DFT results

An In atom (bonded to 6 O; 3.87 Å from the defect) at an O vacancy holding one H (charge -1; as H on metal; the missing O was bonded to 1 In, 1 Ga and 1 Zn; nearest metals Zn at 1.9 Å, In at 2.2 Å, Ga at 2.4 Å, Ga at 3.0 Å and Ga at 3.4 Å) in In-Ga-Zn oxide (amorphous, 2:1:1 metal atomic ratio) was studied in r²SCAN (remark: not checked against measurements; a learned potential made the glass; metals trap two of the electrons, and in HSE06 such forms are almost never as stable as charge +1; includes a lasting rearrangement of the glass; without the cell's charged background, about 0.2 eV higher per unit of positive charge; with the core hole its sign may differ), where its In 1s binding energy shift in the initial-state approximation, relative to the In mean in the pristine film equals -0.80 eV and its initial-state In 1s core-level binding energy shift relative to the same atom in the defect-free structure equals -0.20 eV.